First-principles data

When orthorhombic intermetallic BaAgAuGa2 (Imm2) is calculated with DFT-PBEsol, the bulk modulus is 66 GPa.
When rhombohedral Ga3Al4P3As4 (R3m) is calculated with DFT-PBEsol, the bulk modulus is 77 GPa.
We ran PET-MAD-S 1.6+D3(BJ) (machine-learned potential) on Sr2SeH2 (I4/mmm) and found that its bulk modulus is 43 GPa.
When CoPt2Cu (Pmmm) is calculated with DFT-PBEsol, the bulk modulus is 240 GPa.
When tetragonal SrCuBiF (strontium copper bismuth fluoride) (P4/nmm) is calculated with DFT-PBEsol, the bulk modulus is 53 GPa.
When monoclinic SrZnPtO4 (strontium zinc platinum oxide) (P2/m) is calculated with DFT-PBEsol, the bulk modulus is 111 GPa.
We ran DFT-HSE06 on tetragonal intermetallic InLa2Zn3Al4 (P-4m2) and found that its bulk modulus is 72 GPa.